| compound | case | functional | Bader charge of Ru (ground state) [e] | Bader charge of Ru (with the core hole, counting its charge) [e] |
|---|---|---|---|---|
| bare Ru(0001) | surface Ru atom (bonded to 9 Ru, and to O of the adsorbate; level with the adsorbate-free surface's top heavy atom; one of 3 alike) beside intact adsorbed Si(OEt)4, coverage 0.99 per nm² | r2SCAN on r2SCAN+rVV10 geometries | 0.06 | -0.21 |
| bare RuAl (110) substrate | surface Ru atom (bonded to 6 Al and 4 Ru, and to O of the adsorbate; 0.1 Å above the adsorbate-free surface's top heavy atom) beside intact adsorbed iPrOH, adsorbed at a surface density of 1.00 × 10¹⁴ per cm² | r2SCAN on r2SCAN+rVV10 geometries | -1.53 | -1.38 |